Simulation summary

Crystal & Space group & Theory & Volume per atom [Å3/atom] \\
\hline
Pd$_{5}$Ti$_{2}$Zr & I4/mmm & r²SCAN+D3(BJ) & 15.8 \\